When a (0001)-oriented slab of Au3Mn (~9 Å thick, outermost Au replaced by Pd) is calculated with DFT (r2SCAN) (remark: doubtful), the near-Fermi-level density of states (DOS, window half-width ≈ 0.2 eV) is 0.387 states/eV per atom and the DOS spin polarization near EF is -15.49 %.
When the (10-10) surface of Zr2NbCN2 (P-3m1) (11.1 Å film) is calculated with r2SCAN+SOC, the near-Fermi-level density of states (DOS, window half-width ≈ 0.2 eV) is 0.371 states/eV per atom.
We ran hybrid DFT (HSE06) on Co2Ge (P4/nmm, No. 129) and found that its near-Fermi-level density of states (DOS, window half-width ≈ 0.2 eV) is 0.282 states/eV per atom, its DOS spin polarization near EF is 7.95 % and its maximum site-projected spin moment is 1.967 Bohr magnetons.
When a (10-10)-oriented slab of BiCa (roughly 13 angstroms thick) is calculated with DFT (PBEsol) (remark: doubtful), the near-Fermi-level density of states (DOS, window half-width ≈ 0.2 eV) is 0.338 states/eV per atom.
We ran HISS on the (100) surface of Zr2Sn (Pnma) (5.9 Å film) and found that its near-Fermi-level density of states (DOS, window half-width ≈ 0.2 eV) is 0.755 states/eV per atom.
When a Ru3Ta2La(110) slab (P4/mmm, No. 123) (film thickness 6.6 Å) is calculated with DFT (PBEsol), the near-Fermi-level density of states (DOS, window half-width ≈ 0.2 eV) is 1.151 states/eV per atom.
We ran hybrid DFT (HSE06) on the (11-20) surface of Zr4SnC2Sb (P-6m2) (5.1 Å film) (remark: doubtful) and found that its near-Fermi-level density of states (DOS, window half-width ≈ 0.2 eV) is 0.398 states/eV per atom.
We ran SCAN+rVV10 on a (100) film of TaWMo (about 13 Å thick, with Nb for the outermost Mo) and found that its near-Fermi-level density of states (DOS, window half-width ≈ 0.2 eV) is 0.678 states/eV per atom.
We ran r2SCAN+SOC on an Al2Rh3W(101) slab (P4/mmm, No. 123) (film thickness 11.0 Å) and found that its near-Fermi-level density of states (DOS, window half-width ≈ 0.2 eV) is 0.436 states/eV per atom.
When a Ga3RuCa2(10-10) slab (P63/mmc, No. 194) (film thickness 14.2 Å) is calculated with DFT (PBEsol), the near-Fermi-level density of states (DOS, window half-width ≈ 0.2 eV) is 0.589 states/eV per atom.
We ran DFT (r2SCAN) on an AlAg3Au4(110) slab (P4/mmm, No. 123) (film thickness 10.5 Å) (remark: doubtful) and found that its near-Fermi-level density of states (DOS, window half-width ≈ 0.2 eV) is 0.299 states/eV per atom.
We ran DFT (PBEsol) on a (001) film of Sr2Pd (about 10 Å thick, with La for the outermost Sr) and found that its near-Fermi-level density of states (DOS, window half-width ≈ 0.2 eV) is 0.931 states/eV per atom.
When a (10-10)-oriented slab of ZnRhY (~12 Å thick, indexed on the ordered crystal's axes, outermost Rh replaced by Ir) is calculated with optB88-vdW, the near-Fermi-level density of states (DOS, window half-width ≈ 0.2 eV) is 0.398 states/eV per atom.
We ran DFT (PBEsol) on a Mn3TaTi2(101) slab (P4/mmm, No. 123) (film thickness 11.3 Å) (remark: doubtful) and found that its near-Fermi-level density of states (DOS, window half-width ≈ 0.2 eV) is 1.108 states/eV per atom.
We ran r2SCAN+rVV10 on Zn2Ni2Ge (P-3m1, No. 164) and found that its near-Fermi-level density of states (DOS, window half-width ≈ 0.2 eV) is 0.416 states/eV per atom.
We ran vdW-DF-cx on a SnInCu(101) slab (P42/mmc, No. 131) (film thickness 10.9 Å) and found that its near-Fermi-level density of states (DOS, window half-width ≈ 0.2 eV) is 0.369 states/eV per atom.